First-principles data

rhombohedral KNbO3 [R3m], -1.6% uniaxial strain along [11-20]
functional: PET-OMAD-S (machine-learned potential)
lowest ω_opt(Γ) (< 0 if imaginary): 122.1 1/cm